DFT results

| formula | symmetry | case | functional | result |
|---|---|---|---|---|
| yttrium iron germanide (YFe₂Ge₂) | No. 139 | (105) facet | r2SCAN meta-GGA | surface energy 1.45 J/m2 |
| KSrBe₂(BO₃)₂F | No. 176 | - | HSE06 hybrid DFT | computed least direct gap 6.91 eV |
| Sr₂ZnSiS₅ | No. 14 | - | r2SCAN meta-GGA | density 3.29 g/cm³; energy above competing phases 23 meV/atom; cohesive energy 4.33 eV/atom |
| magnesium vanadium oxide (Mg₈VO₉) | No. 139 | - | r2SCAN meta-GGA | volume 9.4 Å³/atom |